Simulation summary

Cd4NaP3(11-20) slab (R-3m), slab thickness = 6.5 Å by HSE06 hybrid DFT → conduction band minimum below the vacuum level 4.31 eV
Ga4HgAs4S(11-20) slab (R3m), slab thickness = 6.0 Å by AM05 → VBM depth below vacuum 5.16 eV
LiKBr2(010) slab (Cmcm), slab thickness = 14.5 Å by HSE06 hybrid DFT → γ_surf 0.21 J/m2
SrPbTi2O6 (C2/m), neutral O vacancy (site 6 of 6), 40-atom cell by HSE06 hybrid DFT → computed largest Eg near the Fermi energy 1.927 eV, computed ε(lowest unoccupied) − ε(highest occupied) 1.746 eV; vs measured: Pb0.5Sr0.5TiO3 (alloy): optical gap = 3.55 eV (film)
ScPdAu4 (C2/m), (010) surface, 12.9 Å film by r2SCAN meta-GGA → average nearest-neighbor distance 2.823 Å, distance between the top and bottom atomic planes of the slab 11.55 Å, shortest nearest-neighbor distance 2.822 Å
Au4Ca5Ge(110) slab (P4/mmm), slab thickness = 10.0 Å by r2SCAN meta-GGA → work function Φ 2.92 eV
Mo2PrSi2C (P4/mmm) by DFT (PBEsol) → density of states N(E) averaged over approximately EF ± 0.4 eV 0.535 states/eV per atom
GeAs2Te4 (R-3m), vanadium substitutional on Te (3-fold site), on 1 of 16 sublattice sites by DFT-LDA (remark: doubtful: the moment doesn't fit the electron count, so bands are partly filled on this k-mesh) → total magnetic moment per cell 1.796 μ_B, highest spin moment of any atom 1.811 μ_B
Ni4Ac8Mg4O23N (P4mm) by r2SCAN meta-GGA → computed largest Eg near the Fermi energy 0.693 eV
Sn3CuNi3(010) slab (Cm), slab thickness = 10.1 Å by TM → density of states N(E) averaged over approximately EF ± 0.2 eV 0.697 states/eV per atom
monoclinic NbYO4, vanadium substitutional on Y, on 1 of 8 sublattice sites by DFT (PBEsol) → total magnetic moment per cell 2 μ_B, highest spin moment of any atom 1.619 μ_B
AlCoF6(10-10) slab (R-3), slab thickness = 4.3 Å by r²SCAN+rVV10 (remark: doubtful: the cells may differ in a second way, such as a distortion that only some of them made, so their differences needn't come from the stated change) → conduction band minimum below the vacuum level 8.54 eV
SrCaAg (C2/m), (110) surface, 12.1 Å film by DFT-LDA (remark: doubtful: it includes the strain energy of another functional's geometry) → γ_surf 0.87 J/m2
ScSi2NbO8 (I-4), neutral F interstitial, 48-atom cell by r²SCAN50 (remark: doubtful) → computed largest Eg near the Fermi energy 6.081 eV
MgCo5Ga4 (P4/mmm) by MACE-MPA-0 (machine-learned potential) (remark: without LO-TO splitting) → highest phonon wavenumber at q = 0 (without LO–TO splitting) 297 cm^-1
B2 RhAl (Pm-3m), Y substituting for Rh, 1 in 16 by r²SCAN+SOC → density of states N(E) averaged over approximately EF ± 0.4 eV 0.331 states/eV per atom